## Sn3PbS2Se2 in C2/m
r²SCAN results
mixing energy relative to Pb₂SSe and Sn₂SSe in the C2/m structure: 2.200 meV/atom